DFT results

HSE03 run on tetragonal Nb2TaMo2 (No. 139) finished: DOS near EF (about ±0.2 eV) = 0.748 states/eV per atom
MACE-MPA-0 (machine-learned potential) run on orthorhombic HfV2O (No. 65) finished: volume = 14.6 A^3/atom